DFT results

| compound | case | theory | remark | result |
|---|---|---|---|---|
| hydroxylated monoclinic HfO2(-111) surface with terminal and bridging OH densities of 2.3 and 2.3 nm⁻², respectively | reaction O-H* + O-Hf(C5H5)(NMe2)2* → (O)2Hf(C5H5)(NMe2)* + HNMe2 (later ligand exchange; following O-H* + HfCp(NMe2)3 → O-Hf(C5H5)(NMe2)2* + HNMe2; the grafted Hf is bonded to two O of the surface), surface supercell of 1.31 nm² | r2SCAN+rVV10 | - | net charge of the reacting O atom from Bader analysis of the transition state -1.32 e; net charge of the reacting H atom from Bader analysis of the transition state 0.57 e; net charge of the reacting N atom from Bader analysis of the transition state -1.23 e |
| amorphous SiO2 with 4.1 OH per nm² | reaction O-H* + Ru(tmm)(CO)3 → O-Ru(CO)3(tmm·H)* (Ru(tmm)(CO)3 = tricarbonyl(trimethylenemethane)ruthenium) at a full inhibitor layer of acetic acid (bound by AcOH + OH* → C2H3O2* + H2O; 3.4 per nm²), 1.45 nm² cell | r2SCAN+rVV10 | an unconfirmed saddle; one patch of a glass that a learned potential made; the slab has a lower form | qB(reacting O, TS) from Bader charge analysis -1.53 e; qB(reacting H, TS) from Bader charge analysis 0.37 e; qB(reacting Ru, TS) from Bader charge analysis 0.94 e; qB(reacting C, TS) from Bader charge analysis -0.28 e |
| a-WO3 surface (4.1 OH nm⁻²) representing the native oxide of tungsten | reaction pyridine → C5H4N* + H* (by C-H scission), supercell area of 1.46 nm² | r2SCAN+rVV10 | one patch of a glass that a learned potential made | qB(reacting O, TS) from Bader charge analysis -1.19 e; qB(reacting W, TS) from Bader charge analysis 2.94 e; qB(reacting C, TS) from Bader charge analysis 0.23 e; qB(reacting H, TS) from Bader charge analysis 0.48 e |
| amorphous TiO2 with 4.1 OH per nm² | reaction O-H* + MoCl5 → O-MoCl4* + HCl at a full inhibitor layer of (dimethylamino)trimethylsilane (bound by SiMe3(NMe2) + H* → SiC3H9* + C2H7N; 3.4 per nm²), less one molecule per cell,, 1.46 nm² cell | r2SCAN+rVV10 | one patch of a glass that a learned potential made | qB(reacting O, TS) from Bader charge analysis -1.12 e; qB(reacting H, TS) from Bader charge analysis 0.50 e; qB(reacting Mo, TS) from Bader charge analysis 2.20 e; qB(reacting Cl, TS) from Bader charge analysis -0.49 e |
| hydroxylated monoclinic ZrO2(-111), with 4.5 bridging OH per nm² | reaction Ru(tmm)(CO)3 → Ru(tmm)(CO)2* + CO (Ru(tmm)(CO)3 = tricarbonyl(trimethylenemethane)ruthenium) at a full inhibitor layer of aniline (bound by aniline + OH* → C6H6N* + H2O; 2.3 per nm²), less one molecule per cell,, 1.33 nm² cell | r2SCAN+rVV10 | an unconfirmed saddle | qB(reacting O, TS) from Bader charge analysis -1.22 e; qB(reacting Ru, TS) from Bader charge analysis 0.90 e; qB(reacting C, TS) from Bader charge analysis 1.18 e |
| amorphous Al2O3 with 7.2 OH per nm² | reaction O-[C3H9Si]* + MoF6 → O-MoF5* + [C3H9Si]F at a full inhibitor layer of (dimethylamino)trimethylsilane (bound by SiMe3(NMe2) + H* → SiC3H9* + C2H7N; 2.7 per nm²), 1.11 nm² cell | r2SCAN+rVV10 | one patch of a glass that a learned potential made; the slab has a lower form | qB(reacting O, TS) from Bader charge analysis -1.35 e; qB(reacting Si, TS) from Bader charge analysis 3.00 e; qB(reacting Mo, TS) from Bader charge analysis 3.14 e; qB(reacting F, TS) from Bader charge analysis -0.72 e |
| pristine Ru(0001) | reaction [CHO2]* + Ru(tmm)(CO)3 → [CHO2]Ru(tmm)(CO)2* + CO (Ru(tmm)(CO)3 = tricarbonyl(trimethylenemethane)ruthenium) at a full inhibitor layer of HCOOH (bound by HCOOH → CHO2* + ½ H2; 7.6 per nm²), supercell area of 1.57 nm² | r2SCAN+rVV10 | an unconfirmed saddle | qB(reacting O, TS) from Bader charge analysis -1.23 e; qB(reacting Ru, TS) from Bader charge analysis 0.90 e; qB(reacting C, TS) from Bader charge analysis 1.17 e |
| Cu2O(100) with 5.6 bridging OH per nm² (a model of copper's native oxide) | reaction O-[C4H12NSi]* + Hf(NMe2)4 → O-Hf(NMe2)3* + [C4H12NSi]NMe2 (Hf(NMe2)4 = tetrakis(dimethylamido)hafnium) at a full inhibitor layer of bis(dimethylamino)dimethylsilane (bound by SiMe2(NMe2)2 + H* → SiC4H12N* + C2H7N; 1.4 per nm²), 1.43 nm² cell | r2SCAN+rVV10 | an unconfirmed saddle; other bonds change too | qB(reacting O, TS) from Bader charge analysis -1.48 e; qB(reacting Si, TS) from Bader charge analysis 3.11 e; qB(reacting Hf, TS) from Bader charge analysis 2.43 e; qB(reacting N, TS) from Bader charge analysis -1.25 e |
| amorphous Si3N4 with 4.3 NH2 and 4.3 NH per nm² | reaction [C4H8O]* + Ru(tmm)(CO)3 → [C4H8O]Ru(tmm)(CO)2* + CO (Ru(tmm)(CO)3 = tricarbonyl(trimethylenemethane)ruthenium) at a full inhibitor layer of butanal (bound by butanal → C4H8O*; 0.9 per nm²), 1.16 nm² cell | r2SCAN+rVV10 | a spectator ligand has slipped on or left its metal; one patch of a glass that a learned potential made; the slab has a lower form | qB(reacting O, TS) from Bader charge analysis -1.35 e; qB(reacting Ru, TS) from Bader charge analysis 0.91 e; qB(reacting C, TS) from Bader charge analysis 1.13 e |
| model of the native oxide film on cobalt, wurtzite CoO(0001) with bridging OH at a surface density of 5.7 nm⁻² | reaction [C2H3O2]* + Ru(tmm)(CO)3 → [C2H3O2]Ru(tmm)(CO)2* + CO (Ru(tmm)(CO)3 = tricarbonyl(trimethylenemethane)ruthenium) at a full inhibitor layer of acetic acid (bound by AcOH + OH* → C2H3O2* + H2O; 5.7 per nm²), less one molecule per cell,, supercell area of 1.40 nm² | r2SCAN+rVV10 | an unconfirmed saddle | qB(reacting O, TS) from Bader charge analysis -1.23 e; qB(reacting Ru, TS) from Bader charge analysis 0.90 e; qB(reacting C, TS) from Bader charge analysis 1.16 e |
| Mo(110), with half a layer of O in threefold hollows (2×1) | etch step *Mo + *OH + HF(g) → *Mo-F + H2O(g) (HF turning OH into H2O; once the site has reacted with 1 HF), cell area 1.12 nm² | r2SCAN+rVV10 | - | Bader charge of the reacting O atom in the activated complex -1.26 e; Bader charge of the reacting F atom in the activated complex -0.73 e; Bader charge of the reacting H atom in the activated complex 0.69 e |